Calculations on Cs1 Sn5 (P6/mmm, No. 191) with r2SCAN+rVV10, for the best-conducting or the mean polarisation yield a lowest plasmon energy (best-conducting or mean polarization) of 10.49 eV. Calculations on Li19 Nb3 Ru2 Te6 (P4mm, No. 99) (wavelength: 633, thickness: 10) with PBEsol, for the best-conducting or the mean polarisation (remark: above a zero of ε1 at 1.54 eV that is too damped to count) yield a lowest plasmon energy (best-conducting or mean polarization) of 12.53 eV. Calculations on Cs2 Cu3 Se3 (Cm, No. 8) with r2SCAN+rVV10, for the best-conducting or the mean polarisation yield a lowest plasmon energy (best-conducting or mean polarization) of 1.59 eV. With r2SCAN+rVV10, for the best-conducting or the mean polarisation, we obtain for Na1 Sb7 Te2 (R-3m, No. 166) (remark: above a zero of ε1 at 5.33 eV that is too damped to count) a lowest plasmon energy (best-conducting or mean polarization) of 15.97 eV. With r2SCAN, for the best-conducting or the mean polarisation, we obtain for Zr3InC (Pm-3m) a lowest plasmon energy (best-conducting or mean polarization) of 15.37 eV. Calculations on Li1 Mg7 P2 Sr2 (P4/nmm, No. 129) (wavelength: 532, thickness: 10) with PBEsol, for the best-conducting or the mean polarisation yield a lowest plasmon energy (best-conducting or mean polarization) of 12.19 eV. Calculations on Ca2 Pt1 (Pnma, No. 62) with r2SCAN, for the best-conducting or the mean polarisation yield a lowest plasmon energy (best-conducting or mean polarization) of 10.10 eV. Calculations on BaMg4Cd4 (I4/mmm) with r2SCAN+rVV10, for the best-conducting or the mean polarisation yield a lowest plasmon energy (best-conducting or mean polarization) of 8.79 eV. With r2SCAN+rVV10, for the best-conducting or the mean polarisation, we obtain for Be1 Br4 Sb1 (P-42c, No. 112) a lowest plasmon energy (best-conducting or mean polarization) of 2.13 eV. Calculations on Al1 Ge1 Li3 (R3m, No. 160) with r2SCAN, for the best-conducting or the mean polarisation yield a lowest plasmon energy (best-conducting or mean polarization) of 13.66 eV. Calculations on MgGaGe (P4/nmm) with r2SCAN, for the best-conducting or the mean polarisation yield a lowest plasmon energy (best-conducting or mean polarization) of 14.19 eV. With r2SCAN+rVV10, for the best-conducting or the mean polarisation, we obtain for GaTh2N2 (P4/nmm) a lowest plasmon energy (best-conducting or mean polarization) of 15.67 eV. Calculations on ScGa2Al3 (P4/mmm) with r2SCAN, for the best-conducting or the mean polarisation yield a lowest plasmon energy (best-conducting or mean polarization) of 15.20 eV. With r2SCAN, for the best-conducting or the mean polarisation, we obtain for hafnium monophosphide (HfP) (P6_3/mmc, No. 194) (wavelength: 633, thickness: 10) (remark: above a zero of ε1 at 1.01 eV that is too damped to count) a lowest plasmon energy (best-conducting or mean polarization) of 20.04 eV. With r2SCAN+rVV10, for the best-conducting or the mean polarisation, we obtain for Nb1 Tc3 Zr2 (P-3m1, No. 164) a lowest plasmon energy (best-conducting or mean polarization) of 12.05 eV. Calculations on Mg1 Pd1 Sn1 (Pnma, No. 62) with r2SCAN, for the best-conducting or the mean polarisation (remark: above a zero of ε1 at 2.63 eV that is too damped to count) yield a lowest plasmon energy (best-conducting or mean polarization) of 12.96 eV.